First-principles data

La2Pd2In in P4/mbm by MVS (remark: doubtful) => density of states within about 0.2 eV of the Fermi level 0.543 states/eV per atom